Compound; Case; Functional; Shortest bond length from Ge to the ligand's carboxyl O [Å]; Longest bond length from Ge to the ligand's carboxyl O [Å]; Bond length from Ge to the ligand's amine N [Å]; Bond length from Ge to hydroxide [Å]
[Ge(C₂H₄NO₂)₂(OH)₂] in aqueous solution; "octahedral, singlet, ligand bound by 2 amine N and 2 carboxyl O; ligand, in any protonation state: glycinate"; B3LYP-D4/C-PCM with no outer waters; 1.969; 1.983; 2.037; 1.833